With r2SCAN+rVV10, we obtain for Sb_3 cluster on Si(100)-(2×1) with H on both dimer atoms, one apiece (unreacted with the surface) (remark: this method missed its lab check; rests on an intact structure that is metastable against reacting with the surface; the flat form isn't level) an energy of the heaped or upright form less the flat-lying form of -0.06 eV.
Calculations on Mg_4 cluster adsorbed on Pt(111) (unreacted with the surface) with r2SCAN+rVV10 (remark: this method missed its lab check; the program warned about an electronic state) yield an energy of the heaped or upright form less the flat-lying form of 2.41 eV.
With PBEsol, we obtain for a 3-atom Fe cluster on bare RuO2(110) (unreacted with the surface) (remark: the same calculation in r2SCAN+rVV10 missed its lab check; rests on an intact structure that is metastable against reacting with the surface; the slab's magnetism may be an artefact) an energy of the heaped or upright form less the flat-lying form of 1.72 eV.
Calculations on a 2-atom Mn cluster on bare GaAs(110) (unreacted with the surface) with r2SCAN+rVV10 (remark: this method missed its lab check; an atom lies within the surface; the heaped form may be barely stable, or a saddle) yield an energy of the heaped or upright form less the flat-lying form of -0.19 eV.
Calculations on supported Au_5 on the bare CoSi2(111) surface terminated by the Si-Co-Si trilayer (unreacted with the surface) with RPBE (remark: the same calculation in r2SCAN+rVV10 missed its lab check; a larger cell may hold a lower, longer shape) yield an energy of the heaped or upright form less the flat-lying form of -0.05 eV.
Calculations on Sn_5 on bare Ge(100)-p(2×2) featuring buckled surface dimers, no passivation (unreacted with the surface) with rev-vdW-DF2 (remark: the same calculation in r2SCAN+rVV10 missed its lab check; the flat form isn't level) yield an energy of the heaped or upright form less the flat-lying form of 0.87 eV.
With PBEsol, we obtain for an adsorbed Co4 cluster on an α-cristobalite SiO2(101) slab with areal densities of 2.4 nm⁻² for OSi(CH3)3 and 2.4 nm⁻² for OH (unreacted with the surface) (remark: the same calculation in r2SCAN+rVV10 missed its lab check; may include a change of the surface itself; an atom lies within the surface; rests on an intact structure that is metastable against reacting with the surface; the flat form isn't level) an energy of the heaped or upright form less the flat-lying form of -1.23 eV.
Calculations on a 3-atom Fe cluster on bare MgO(100) (unreacted with the surface) with r2SCAN+rVV10 (remark: this method missed its lab check; its magnetic state differs between methods; the flat form isn't level) yield an energy of the heaped or upright form less the flat-lying form of 0.19 eV.